Compound	System	Theory	Quadrupole coupling eQVzz/h of ¹⁷O [MHz]	Net spin on the atom (in its Voronoi cell) [electrons]
baddeleyite (zirconia)	Ta_Zr–Ga_Zr complex, charge -1, spin 1/2, about C1 symmetry, nucleus: O with 3 Zr at 2.14 to 2.25 Å and 1 Ta at 2.22 Å, 2.22 Å from the atom with the most spin	r2SCAN on HSE06 geometries	-1.49	0.032